Crystal	Case	Theory	Remark	Log10 of the uptake rate on Co(0001) over that on SiOCH (150 °C)
clean Co(0001) vs. SiOCH modelled as methylated a-SiO2 with 2.8 Si-CH3/nm² and 1.4 OH/nm²	initial uptake of tricarbonyl(2,3-dimethylbutadiene)ruthenium with no inhibitor, under 10 Pa of precursor	transition-state theory on r2SCAN+rVV10 (no better than guessing on published processes)	this method missed its lab check on sticking probabilities; first steps on ideal surfaces, not a film's selectivity; one patch of a glass that a learned potential made; the slab may have a lower form; this approach missed its lab check on selectivity; uptake on Co(0001) may be too high; uptake on SiOCH may be too low	13.3